Simulation summary

[r2SCAN] SnSeS (P3m1): magnetic moment per atom = 0.00 Bohr magnetons per atom
[r2SCAN+rVV10] AcZn2Ge2 (I4/mmm): magnetic moment per atom = 0.00 Bohr magnetons per atom
[r2SCAN+rVV10] VFe3Ni4 (Cmmm): magnetic moment per atom = 1.21 Bohr magnetons per atom
[r2SCAN] NaCu2Mo2Cl9 (P-6): magnetic moment per atom = 0.00 Bohr magnetons per atom
[r2SCAN+rVV10] AgZr3Se6 (P-31m): magnetic moment per atom = 0.00 Bohr magnetons per atom
[r2SCAN+rVV10] MnP-type FeS (Pnma): magnetic moment per atom = 0.00 Bohr magnetons per atom
[r2SCAN] CaBeSi (P-6m2): magnetic moment per atom = 0.00 Bohr magnetons per atom
[r2SCAN] SrZnPF (P4/nmm): magnetic moment per atom = 0.00 Bohr magnetons per atom
[r2SCAN+rVV10] NaLi2AlF6 (P4_2/n): magnetic moment per atom = 0.00 Bohr magnetons per atom
[r2SCAN] NaAu2Ga2 (I4/mmm): magnetic moment per atom = 0.00 Bohr magnetons per atom
[r2SCAN+rVV10] TlAc2CuSe4 (I-42d): magnetic moment per atom = 0.00 Bohr magnetons per atom
[r2SCAN] Ba2CuOsO6 (I4/mmm): magnetic moment per atom = 0.26 Bohr magnetons per atom
[r2SCAN] MnSiO3 (Cc): magnetic moment per atom = 0.00 Bohr magnetons per atom
[r2SCAN] KVO3 (Cmcm): magnetic moment per atom = 0.00 Bohr magnetons per atom
[r2SCAN] NaNiSn (Cmcm): magnetic moment per atom = 0.00 Bohr magnetons per atom
[r2SCAN+rVV10] AgVCl6 (Fddd): magnetic moment per atom = 0.00 Bohr magnetons per atom
[PBE] Mg2Si (Cmmm): magnetic moment per atom = 0.00 Bohr magnetons per atom
[r2SCAN] LuThAu (Pnma): magnetic moment per atom = 0.00 Bohr magnetons per atom
[r2SCAN+rVV10] PbWO4 (I4_1/amd): magnetic moment per atom = 0.00 Bohr magnetons per atom
[r2SCAN+rVV10] SnGeS3 (P2_1/c): magnetic moment per atom = 0.00 Bohr magnetons per atom
[r2SCAN] BiMgF7 (Imma): magnetic moment per atom = 0.00 Bohr magnetons per atom
[r2SCAN] PtIn4 (P4/mmm): magnetic moment per atom = 0.00 Bohr magnetons per atom
[r2SCAN+rVV10] KGeCl3 (P2_13): magnetic moment per atom = 0.00 Bohr magnetons per atom
[r2SCAN+U] BaCo4TiO7 (F-43m): magnetic moment per atom = 0.00 Bohr magnetons per atom